First-principles data

Within r2SCAN, Si diffusion along the Σ3(112)[1-10] symmetric tilt GB in bcc W (remark: this method missed its lab check) is found to have a migration barrier of the pair of substitutional Si and a vacancy on W sites (along [1-10]) of 2.16 eV and a migration barrier of the pair of substitutional Si and a vacancy on W sites (along [11-1]) of 2.08 eV.